DFT results

ScHfRhZn (space group #99) by HSE (remark: doubtful: it includes the strain energy of another functional's geometry) => formation energy -0.69 eV/atom
AgGaSe2 (space group P3m1) by HSE (remark: doubtful: it includes the strain energy of another functional's geometry) => formation energy -0.42 eV/atom [lab value: AgGaSe2 (I-42d): formation enthalpy -239.4 kJ/mol (298 K, EMF)]
Sr5N2S2 (space group C2/m) by GGA-PBEsol => formation energy -1.27 eV/atom
Ba2HfZrP4 (space group #10) by HSE => formation energy -1.29 eV/atom
Mg6Ga3SiGe2 (space group #5) by r²SCAN => formation energy -0.17 eV/atom
In2Ga3As2Sb3 (space group #160) by AM05 (remark: doubtful: it includes the strain energy of another functional's geometry) => formation energy -0.14 eV/atom
NaSrZnBi (space group #216) by rev-vdW-DF2 => formation energy -0.46 eV/atom
Pt2Se3S (space group #10) by optB88-vdW (remark: doubtful: it includes the strain energy of another functional's geometry) => formation energy -0.39 eV/atom
L12 titanium trialuminide by PET-OMAD-S (machine-learned potential) => formation energy -0.37 eV/atom [lab value: TiAl3 (I4/mmm): formation enthalpy -0.3773 eV/atom (300 K)]
Rb2HOBr (space group #11) by SevenNet-0 (machine-learned potential) => formation energy -1.55 eV/atom
potassium tellurate(VI) (space group #139) by DFT-LDA (remark: doubtful: it includes the strain energy of another functional's geometry) => formation energy -1.74 eV/atom
AgSbSn (space group Pmc21) by GGA-PBEsol => formation energy 0.03 eV/atom
KTlSn2Br6 (space group #146) by GGA-PBEsol => formation energy -1.10 eV/atom
YCuSnS3 (space group #11) by PET-OMAD-S (machine-learned potential) => formation energy -1.12 eV/atom
SrZrV2O8 (space group #164) by HSE => formation energy -2.93 eV/atom
MnRuRhGe (space group #216) by WC (remark: doubtful: it includes the strain energy of another functional's geometry) => formation energy -0.34 eV/atom
GaAl2BSb4 (space group #160) by GGA-PBEsol => formation energy 0.13 eV/atom
TaGeSi (space group #15) by PET-OMat-S (machine-learned potential) => formation energy -0.32 eV/atom
FeGa2Se4 (space group #111) by HSE (remark: not the ground state) => formation energy -0.72 eV/atom
half-Heusler NaCdAs by HSE => formation energy -0.43 eV/atom
HfNbTa2Ge2 (space group #63) by HSE => formation energy -0.56 eV/atom
InGa2Si (space group Pmmm) by HSE (remark: doubtful: it includes the strain energy of another functional's geometry) => formation energy 0.23 eV/atom
KBrF2 (space group #194) by BEEF-vdW => formation energy -1.93 eV/atom
Pb2Sn4Te3Se3 (space group C2/m) by GGA-PBEsol (remark: doubtful: it relaxed to a cell whose proportions differ from the given one's by over 8%) => formation energy -0.38 eV/atom
Sr8N4Se (space group #216) by r2SCAN+D3(BJ)-ATM => formation energy -0.90 eV/atom
VNi6Sn (space group #123) by HSE => formation energy -0.13 eV/atom
Mg4NiGa (space group #97) by AM05 => formation energy -0.16 eV/atom
In4B3Sb3As4 (space group #160) by GGA-PBEsol => formation energy 0.30 eV/atom
TaNi2 (space group #227) by GGA-PBEsol => formation energy -0.27 eV/atom
ZrAgZn (space group P-6m2) by GGA-PBEsol => formation energy -0.22 eV/atom
TaRu5Si4 (space group #123) by PET-MAD-S 1.6 (machine-learned potential) => formation energy -0.62 eV/atom
CoMn8 (space group I4/mmm) by r²SCAN (remark: not the ground state; doubtful) => formation energy 0.50 eV/atom